Calculated properties

## NbFeSi2 (space group Pbam), isolated Au impurity
r²SCAN results
Au solution energy E_sol: 1.09 eV
E_sol(Au) at the solubility limit: 1.09 eV
relaxation volume of the Au solute: 7.8 Å³

## monoclinic Nb6C5 (space group C2/m), dilute Au solute
r²SCAN results
Au solution energy E_sol: 3.29 eV
E_sol(Au) at the solubility limit: 3.29 eV
relaxation volume of the Au solute: 5.3 Å³

## TaV2C2 (space group R-3m), dilute Au solute
r²SCAN results
Au solution energy E_sol: 2.02 eV
E_sol(Au) at the solubility limit: 2.10 eV
relaxation volume of the Au solute: 12.8 Å³

## YHfN2 (space group R-3m), dilute Au solute
r²SCAN results
Au solution energy E_sol: 3.37 eV
E_sol(Au) at the solubility limit: 3.70 eV
relaxation volume of the Au solute: 1.9 Å³